Computed values

crystal  symmetry  system  method  result
orthorhombic BaSrSiO4  P212121, #19  -  DFT (r2SCAN)  largest Pockels coefficient 0.43 pm/V; largest n3r 2.49 pm/V; largest n3r over the permittivity along the field 0.18 pm/V
trigonal CaZnO2  P3121, #152  conduction-band electrons  r2SCAN + spin-orbit coupling  Seebeck coefficient at 900 K (doping 1e+18 per cm³) -520 μV/K; Seebeck coefficient at 900 K (doping 1e+19 per cm³) -324 μV/K; Seebeck coefficient at 900 K (doping 1e+20 per cm³) -145 μV/K
rhombohedral Mn3TiS6  R3, #146  temp. 600 K  DFT (r2SCAN)  median free path (heat carriers) 9.2 nm; median speed (heat carriers) 2.8 km/s; median lifetime (heat carriers) 2.5 ps
LiLa(CO3)2  C2/c  -  DFT (r2SCAN)  rms displacement along one axis at 298 K (Li) 0.112 Å; rms displacement along one axis at 298 K (La) 0.077 Å; rms displacement along one axis at 298 K (C) 0.084 Å; rms displacement along one axis at 298 K (O) 0.106 Å